Simulation summary

- tetragonal calcium nickel nitride (P4_2/mmc), (001) surface, no spin: r2SCAN meta-GGA work function 2.05 eV
- hexagonal Hf3Ti2SnB8 (P-6m2): r2SCAN meta-GGA bulk modulus 213 GPa
- cubic double perovskite Ba2ScTaO6: r2SCAN meta-GGA shear modulus 103 GPa, Young's modulus 255 GPa
- spinel MgRh2O4 (Fd-3m), temperature: 300: Boltzmann equation in r2SCAN mean lattice thermal conductivity at 300 K by the Boltzmann equation in r2SCAN 55.92 W/(m K), lattice thermal conductivity in its worst direction at 300 K by the Boltzmann equation in r2SCAN 55.92 W/(m K), ratio of the best direction's lattice thermal conductivity to the worst's at 300 K by the Boltzmann equation in r2SCAN 1.00, mean width of the phonons, as a share of their frequency, at 300 K by the Boltzmann equation in r2SCAN 0.46 %, share of the lattice thermal conductivity that is tunnelling between modes at 300 K by the Boltzmann equation in r2SCAN 0.70 %